Computed values

Calculations on a (10-10) slab of cobalt selenide (CoSe) (P63/mmc) (6.2 Å thick) with DFT (PBE) yield a theoretical band gap Eg of 0.00 eV.
Calculations on SnGe3O8 (C2/m) with DFT (PBEsol) yield a cell volume per atom of 10.1 Å^3/atom.
In the lab, bulk Sn3N4 (γ, spinel, Fd-3m) shows a band gap of 1.55 eV. Calculations on a (0001) slab of beta-Sn3N4 (6.9 Å thick) with hybrid DFT (HSE06) yield a theoretical min. direct gap of 0.886 eV.
Calculations on a (10-10) slab of L1₁-ordered PtCu (6.2 Å thick) with DFT (PBEsol) yield a γ_surf of 2.15 J/m^2.
Calculations on a (11-20) slab of indium gallium nitride (InGaN2) (P3m1) (5.0 Å thick) with MACE-MPA-0 (machine-learned potential) yield a γ_surf of 1.29 J/m^2.
With DFT (PBEsol), we obtain for H_i⁰ in Nb2W2CN3 (Pm) (relative to the pure elements, supercell of 24 atoms) an E_form of 1.23 eV.
Experimentally, GaP (F-43m) has a longitudinal speed of sound of 6.32 km/s (298 K), a transverse speed of sound of 3.75 km/s and a Debye temperature of 456 K (zincblende). With DFT (LDA), we obtain for zinc blende GaP a polycrystalline longitudinal sound velocity of 6.242 km s⁻¹, a S-wave velocity of the polycrystalline material of 3.647 km s⁻¹ and a Debye temperature from elastic constants of 445.7 K.
With DFT (PBEsol), we obtain for the (010) surface of TaW2Mo3 (Cmm2) (4.5 Å film) a γ_surf of 3.10 J/m^2.
With DFT (r2SCAN), we obtain for Zr4Nb2SiCN4 (Cm) (remark: doubtful: it includes the strain energy of another functional's geometry) an E_mix (ref. Zr2NbCN2 and Zr2NbSiN2, both Cm) of 54.59 meV per atom.
Calculations on a (11-20) slab of Pd2SeTe (P-6m2) (8.1 Å thick) with DFT (PBE) yield a γ_surf of 0.45 J/m^2.
Calculations on BaCa2NSb (P4/mmm) with DFT (PBE) yield a calculated density of 4.336 g/cc, a ⟨dNN⟩ of 2.745 Å, an average distance from Ca to its 2 nearest neighbors of 2.493 Å and an average distance from Ba to its 2 nearest neighbors of 2.721 Å.
Calculations on Br_S (next to 3 Cd and 1 Hg) in cadmium mercury sulfide (CdHgS2) (P3m1) (doped with 25% bromine) with DFT (PBEsol) yield a unit cell dimension a of 4.299 Å, a unit cell dimension c of 6.984 Å, an average bond length at the dopant site (4 nearest neighbors) of 2.916 Å and a ΔV/V (per-atom volumes) of 11.15 %.
Calculations on Pb6S5Se (C2/m) with RPBE yield a theoretical band gap Eg of 0.57 eV.
Calculations on Ga substituting for Zn in ilmenite-type ZnGeO3 (R-3) (1 in 8) with revPBE+D3(BJ) yield a theoretical maximum gap around the Fermi energy of 1.798 eV and a theoretical HOMO-LUMO gap of 0.000 eV.
Calculations on Ru_Co⁰ in intermetallic RuIrCo (P3m1) (relative to the pure elements, supercell of 27 atoms) with SevenNet-l3i5 (machine-learned potential) yield an E_form of -0.16 eV.
Calculations on Se_Sb⁰ in SnBiSbSe4 (R3m) (relative to the pure elements, supercell of 28 atoms) with DFT (PBEsol) (remark: doubtful: it includes the strain energy of another functional's geometry) yield an E_form of 1.28 eV.
With TPSS, we obtain for Al8N2As4SbP (Fmm2) (remark: doubtful: it includes the strain energy of another functional's geometry) a formation energy from the elements of -0.44 eV/atom.
Experimentally, ZnSe (F-43m) has an electron affinity of 4.09 eV (300 K). With DFT (PBEsol), we obtain for a (10-10) slab of 2H-ZnSe (3.4 Å thick) an electron affinity of 3.43 eV.
With DFT (LDA), we obtain for a (100) slab of intermetallic SrZrAg2Ga2 (Imm2) (8.6 Å thick) an average DOS within approximately ±0.2 eV of the Fermi level of 0.775 states/eV per atom.
With GFN1-xTB (tight binding), we obtain for Mo2SeS3 (Cm) (remark: doubtful: it relaxed to a cell whose proportions differ from the given one's by over 8%) a cell volume per atom of 18.3 Å^3/atom.
With DFT (PBEsol), we obtain for In2Ga3P2Sb3 (Imm2) a formation energy from the elements of -0.16 eV/atom.
Calculations on Ag_Au in intermetallic PdAu (R-3m) (-0.5% (0001) biaxial strain ({111} of the parent cubic lattice), 1 out of 16 replaced) with DFT (PBEsol) (remark: doubtful) yield an average DOS within approximately ±0.4 eV of the Fermi level of 0.644 states/eV per atom.
Calculations on Ti3InO6 (R3) with DFT (LDA) yield an average DOS within approximately ±0.4 eV of the Fermi level of 0.696 states/eV per atom, a spin polarization around the Fermi energy of 22.93 % and a largest single-site spin moment (m_max) of 0.530 μ_B.
With HSEsol, we obtain for ZnHgTe2 (R3m) a theoretical band gap Eg of 0.57 eV.